DFT results

crystal, space group, case, functional, E_form [eV]
InAlGaN3, Pmm2, "neutral In vacancy (site 2 of 2), 24-atom cell, from the pure elements", MACE-MPA-0 (machine-learned potential), 5.85